formula; space group; functional; ΔE_f [eV atom⁻¹]
Mn5Pt; P-62m; optB88-vdW; -0.1